Computed values

formula  system  functional  Wiberg bond order from Hf to the ligand's alcohol O  smallest Wiberg index between hafnium and a coordinated carboxyl oxygen  maximum bond order (Wiberg) between Hf and a coordinated carboxyl O  WBO(Hf–OH)  smallest Hf–O(water) Wiberg bond index (WBI)  largest Hf–O(water) Wiberg bond index
aqueous [Hf(C4H3O6)(OH)(H2O)3]  capped octahedral, singlet, ligand bound by 1 alcohol O and 2 carboxyl O, protonated at alcohol O; ligand, in any protonation state: L-tartrate  ωB97M-V/SMD//B3LYP-D4 with no outer waters  0.72  0.42  0.51  0.81  0.34  0.36